r2SCAN+rVV10 predicts that the reaction GeH4(g) → GeH3* + H* (dissociative adsorption; GeH3 goes to the C atom and H to the Si atom) at the two atoms of one dimer (bare Si and bare C) on clean Si(001)-2x1 (2.36 nm² surface cell) has a Ge-C distance at the transition state (a bond that the reaction forms) of 2.64 Å, a H-Si distance at the transition state (a bond that the reaction forms) of 1.63 Å, a Ge-H distance at the transition state (a bond that the reaction breaks) of 1.74 Å and a lower bound on the transition state's imaginary frequency of 181 cm-1. r2SCAN+rVV10 gives the etch step (*Ge)2(*GeH)GeH + CF2(g) → (*Ge)2GeH-CF2-*GeH (CF2 inserting into the Ge-Ge dimer bond) on hydrogen-passivated Ge(100)-2×1 surface with one hydrogen atom on each dimer atom (1.28 nm² surface cell) a Ge-C distance at the transition state (a bond that the reaction forms, shorter of two) of 2.14 Å, a Ge-C distance at the transition state (a bond that the reaction forms, longer of two) of 2.84 Å and a Ge-Ge distance at the transition state (a bond that the reaction breaks) of 2.87 Å.